DFT results

Within LDA, ZnCd₂Mn₃Te₆ (P312) (remark: not the ground state; doubtful: it includes the strain energy of another functional's geometry) is found to have an E_mix (ref. CdMnTe₂ and ZnMnTe₂, both P312) of 15.32 meV/atom.